r2SCAN run on BaCu8P4 (P-1), (100) surface, 5.0 Å film finished: surface energy σ = 1.13 J/m2
PBEsol run on IrLiRb2H6 (P-3m1, No. 164), (11-20) surface plane, 5.9 Å film finished: surface energy σ = 0.29 J/m2